DFT results

crystal  method  result
cubic YNiSb(110)/cubic KBr(110) stack, lattice match 3  r2SCAN+rVV10  interface separation energy 0.986 J/m²; smallest cross-interface atomic separation 2.78 Å; interface dipole (ID) 1.80 eV
NbB2 on In2AsP(001)  r²SCAN  areal energy density of the interface 1.28 J/m²